Compound & Symmetry & System & Theory & Remark & Result \\
\hline
bixbyite In₂O₃(111) ALD starting surface with 3.4 bridging hydroxyls (OH) per nm² & - & reaction O-SnI3* + H2O → O-SnI2(OH)* + HI (co-reactant's ligand exchange; following O-H* + SnI4 → O-SnI3* + HI; the grafted Sn is bonded to one O and one OH of the surface), 1.78 nm² surface cell & HSE06-D3(BJ)//r2SCAN+rVV10 & not checked against measurements & adsorption energy before reaction (negative if bound) -1.02 eV; reaction energy (from the separated reactants to the separated products) 0.97 eV; reaction energy (from the separated reactants to the adsorbed products, before desorption) 0.41 eV; desorption energy of the gaseous product 0.56 eV \\
copper (Cu) & Fm3̄m & ordered substitutional alloy with Ca occupying 1/16 of the Cu sites, neutral Cu₁₅Ca cell, space group Im-3m & RPBE & - & mean lattice constant a (of the host's cell) 3.777 Å \\
bare (111)-oriented aluminum surface & - & N atom (bonded to 2 C and Hf; one of 2 alike) of intact adsorbed HfCp(NMe2)3, surface concentration Γ = 0.91 nm⁻² & PBEsol ΔSCF on r2SCAN+rVV10 geometries & its lab check passed, but had no case like this; the hole is probably overscreened in this small cell; a charge-transfer final state, so the main line may lie higher & core-level N 1s binding energy (from the Fermi level, calibrated to one measured line) 399.44 eV \\
iridium monosilicide (IrSi) & Pnma & substitutional Mo impurity at the Si site & DFT (r2SCAN) & not checked against measurements & solution energy (against bulk Mo and bulk Si) 2.52 eV \\
Zn₄SeS₃ & P4̄3m & substitutional Ni impurity at the Zn site, atomically ordered alloy & DD-RSH-CAM & less sure for a partly filled d or f shell; a charge may not be stable; this method missed its lab check & transition level above valence band (0/-1) 3.69 eV; transition level below conduction band (0/-1) 0.01 eV \\
NbP & I41md & free-standing 0.66 nm thick (112) film, 6 atomic layers, unlike faces with the top one Nb-terminated, with 3.4 O atoms/nm² adsorbed in an ordered layer on the top face, 300 K, current along [1-10] & PBEsol + non-self-consistent spin-orbit coupling on rescaled r2SCAN geometries & not checked against measurements & ballistic conductance per width (Fermi level shifted by -0.2 eV) 1.96 G₀/nm; ballistic conductance per width (Fermi level shifted by -0.1 eV) 1.92 G₀/nm; ballistic conductance per width (Fermi level shifted by +0.1 eV) 2.07 G₀/nm; ballistic conductance per width (Fermi level shifted by +0.2 eV) 2.68 G₀/nm \\
single tin adatom at an A-type step, with its square microfacet, on Pd(111) & - & - & transition-state theory on PBEsol & the same calculation in r2SCAN+rVV10 missed its lab check on barriers & rate per path of descending the step by a hop (25 °C) 56 s⁻¹; rate per path of descending the step by a hop (100 °C) 7100 s⁻¹; rate per path of descending the step by a hop (250 °C) 1.8e+06 s⁻¹; rate per path of descending the step by a hop (400 °C) 3.8e+07 s⁻¹ \\
the reaction IrCp(CO)* → Ir(CO)* + (Cp)* on Ir(100) & - & - & rev-vdW-DF2 & - & Ir-C distance in the transition state (breaking bond) 2.90 Å; magnitude of the transition state's imaginary frequency (rigid slab) 114 cm-1; net Bader charge on the adsorbate in the transition state -0.17 e; zero-point correction to the forward barrier -0.04 eV \\
H₃O⁺-assisted Ge–O cleavage by aqueous HF in Ge(OH)F₂-OSiH₃ (a cluster model of oxidized SiGe) & - & with 3 extra water molecules treated explicitly, 1 mol L⁻¹ preassembled etchant, via an associative pathway & LC-ωPBE-D3(BJ)/SMD//B3LYP-D4 & this method missed its lab check; the change with temperature is unreliable & log10 of the Eyring rate per bond in s⁻¹ (80 °C, 1 mol/L of preassociated etchant) 5.9 \\
HBr on α-cristobalite SiO₂(101) with 4.9 Si-H/nm² & - & molecular adsorption, coverage 0.61 nm⁻² & ωB97M-V//r2SCAN+rVV10 & not checked against measurements & adsorption energy (negative if bound) -0.24 eV \\
diffusion of the pair of substitutional Mo and a vacancy on Al sites along the Σ5 (310)[001] symmetric tilt grain boundary in L12 Al3Sc & - & - & DFT (r2SCAN) & not checked against measurements & migration barrier (along [001]) 2.87 eV; migration barrier (along [1-30]) 4.38 eV; migration barrier in the easiest direction minus the bulk's 0.83 eV; migration barrier in the easiest direction minus the bulk's, plus the segregation energy -1.80 eV \\
monoclinic ZrO2 & P21/c & Al on Zr's site next to Y on Zr's site, charge -1, spin 1/2, about C1 symmetry, nucleus: Zr with 7 O at 2.08 to 2.22 Å, 3.2 Å from the atom with the most spin & DD-PBE0 on HSE06 geometries & this charge is never the stable one; the isotropic part is numerically unsure by about 3 MHz; the isotropic part lacks core polarization & isotropic ⁹¹Zr hyperfine coupling a 4.81 MHz \\
pristine (100) facet of TiN & - & one impact of a neutral 25 eV H atom, at normal incidence, lateral offsets 1.08 Å from N at the top and 1.12 Å from Ti 0.2 Å down from the top, surface at 0 K & r2SCAN molecular dynamics & the total energy wasn't well conserved; the slab is thin for this impact; one trajectory, not a mean; leaves out the loss to the electrons, which may be larger & kinetic energy of the atoms that stay (at the run's end, after 69 fs) 15.72 eV; gain in potential energy (at the run's end, after 69 fs) 7.70 eV; energy carried off by the damping that stands for the surrounding solid (at the run's end, after 69 fs) 0.88 eV \\
dissociative electron capture by gaseous VCl₃(NiPr₂) to give VCl₂(NiPr₂) + Cl⁻ & - & - & B2GP-PLYP-D3(BJ)//ωB97X-D3(BJ) & not checked against measurements; spin-contaminated & thermochemical threshold energy at 0 K -0.82 eV \\
amorphous mixed oxide of indium, gallium and zinc in the atomic proportions 2:1:2 & - & metal with a share of the trapped electrons at interstitial H (charge -1; with two electrons trapped on metals) & r2SCAN ΔSCF & not checked against measurements; a learned potential made the glass; most sites may ionize in a larger cell; most sites include a lasting rearrangement of the glass; most sites are probably less stable than at charge +1 & scatter (1σ) of the core-level Zn 2p binding-energy shift (over 13 sites where that is Zn) 0.38 eV \\
hydroxylated (0001) surface of hexagonal La₂O₃ with 10.0 OH groups per nm² & - & O atom (in CHO2; bonded to C; accepting an H bond from O) of reacted HCOOH (split into CHO2 (on La) and H (on O)), surface concentration Γ = 0.83 nm⁻² & r2SCAN ΔSCF on r2SCAN+rVV10 geometries & its lab check passed, but had no case like this; one of several forms of this termination; the surface is metastable, as it has a lower form; the substrate's O line converged slowly; other products may be lower; a little less sure, as it converged slowly & core-level O 1s binding-energy shift (relative to the substrate's own line) 3.07 eV; final-state (screening) part of the O 1s shift (relative to the substrate's own line) 1.77 eV \\